Simulation summary

## BaAlSn3 in Cmcm, No. 63, Sn-119 Mossbauer data
r²SCAN results
mean IS (vs. CaSnO3 or SnO2): 2.29 mm/s

## Ca2IrSn8 in P4/mmm, No. 123, Sn-119 Mossbauer data
r²SCAN results
mean IS (vs. CaSnO3 or SnO2): 2.43 mm/s

## Ba3In8Sn3 in Immm, 119Sn Mössbauer spectrum
r²SCAN results
mean IS (vs. CaSnO3 or SnO2): 2.65 mm/s

## In3Ga2Sn4 in C2/c, No. 15, Sn-119 Mossbauer data
r²SCAN results
mean IS (vs. CaSnO3 or SnO2): 2.47 mm/s